1. gas-phase dissociative electron attachment e⁻ + VEt3(OH) → VEt2(OH)⁻ (rearranged) + C2H5: r2SCAN-D4//ωB97X-D3(BJ) (remark: not checked against measurements) thermochemical threshold E$_{th}$(0 K) 1.35 eV
2. reaction Ru(CH2CHCHCH2)(PhEt)* → Ru(CH2CHCHCH)(PhEt)* + H* on Ru(10-15) precovered with 5.9 CO per nm², 1.69 nm² cell, PhEt: ethylbenzene: optB88-vdW//rev-vdW-DF2 (remark: the same calculation in rev-vdW-DF2 missed its lab check on clean surfaces' barriers; any barrier to entering the layer is left out) apparent activation barrier, referenced to the gas-phase reactant -3.26 eV